Computed values

1. NiPd$_6$Cu (P4/mmm, no. 123): r2SCAN convex hull distance ΔE$_{hull}$ 21 meV per atom
2. MgIn$_{14}$Sn (Amm2, no. 38): r2SCAN convex hull distance ΔE$_{hull}$ 44 meV per atom